crystal  space group  method  remark  result  lab value
HfZrGe2O8  P-42m  PBEsol  doubtful: two programs disagree under PBEsol  index of refraction n for 589 nm light 2.526  -
germanium selenide (GeSe)  I4/mmm  r²SCAN  doubtful  index of refraction n for 589 nm light 5.957  GeSe (Pnma): refractive index 4.25 (at 589 nm)
MgPd3  Pmmn  PBEsol  doubtful  index of refraction n for 589 nm light 2.629  -
W2Ru  I4/mmm  PBEsol  -  index of refraction n for 589 nm light 2.747; index of refraction n for 193 nm light 1.271  -